Computed values

N3V4 (space group R-3m, No. 166) by r²SCAN-L → near-Fermi-level density of states (DOS, window half-width ≈ 0.2 eV) 0.739 states/eV per atom
Cd3PbTe4 (space group Pm-3m) by MACE-MPA-0 (machine-learned potential) (remark: without LO-TO splitting) → maximum zone-center phonon frequency (no LO-TO splitting) 94 cm⁻¹
Ge3NiPdRu2Si (space group Pm, No. 6) by r2SCAN (remark: doubtful: a label or description may not fit the structure that was computed) → E − E(Cm ordering) -1.005 meV/atom
C2GeNb2Sn (space group I-4m2, No. 119) by r2SCAN → near-Fermi-level density of states (DOS, window half-width ≈ 0.2 eV) 0.784 states/eV per atom
SbSc4SeTe2 (space group I4/mmm, No. 139) by r2SCAN → formation enthalpy -1.35 eV atom⁻¹
Ag2GeMnS4 (space group I-4, No. 82), spins parallel by PBEsol → V/N 21.1 Å³/atom
As3Lu3P2SbSc3 (space group Cm, No. 8) by PET-MAD-S 1.6 (machine-learned potential) → V/N 21.8 Å³/atom
CCr2Sc2Si2 (space group C2/m, No. 12), +1% uniaxial strain along [001] by PBEsol → near-Fermi-level density of states (DOS, window half-width ≈ 0.2 eV) 0.388 states/eV per atom, energy relative to the unstrained structure 0.647 meV/atom, uniaxial stress σ (positive in tension) 1.534 GPa
Ca4Bi2O (space group I4/mmm), +1.5% uniaxial strain along [100], other dimensions held by PBEsol → harmonic mean of the directional hole effective masses 0.174 m_0, energy relative to the unstrained structure 1.537 meV/atom, uniaxial stress σ (positive in tension) 1.420 GPa
Fe3Ir2PdNi6 (space group Pmm2), +2.4% biaxial strain in the (001) plane by SevenNet-l3i5 (machine-learned potential) → V/N 12.4 Å³/atom
ordered Ge0.75Si0.25 (space group P2_1/m, No. 11), -2% biaxial strain in the (001) plane by GFN1-xTB (tight binding) → lowest zone-centre optic mode frequency (negative when imaginary) 43.81 cm⁻¹
Au7Ga2In2 (space group C2/m, No. 12), -1.5% biaxial strain in the (001) plane by PBEsol (remark: doubtful) → energy relative to the unstrained structure 2.706 meV/atom